{"formula": "C20H19O4NS", "sg": "P1", "xc": "G0W0 from r²SCAN, before the exciton", "calculated band gap by G0W0, before the exciton [eV]": 5.04}
{"formula": "Ce3Fe2Ni7", "sg": "No. 166", "xc": "DFT-r2SCAN", "largest atomic moment [μB]": 2.87, "magnetisation [T]": 0.30, "size of the spin polarisation at Fermi level [%]": 42}